1. AuBiO2 (P4mm): GGA-PBEsol (remark: doubtful) density of states within about 0.2 eV of the Fermi energy 0.185 states/eV per atom
2. Ga2SeS, freestanding sheet, biaxially strained in plane by -1%: GGA-PBEsol (remark: doubtful) EA 3.85 eV
3. intermetallic TiWAl2 (#47): GGA-PBEsol density of states within about 0.2 eV of the Fermi energy 0.521 states/eV per atom, average v_F 4.190 10⁵ m/s
4. SrPbTi2O6 (strontium lead titanium oxide) (#225): r²SCAN (remark: doubtful) hole effective mass (harmonic mean over directions) 1.405 mₑ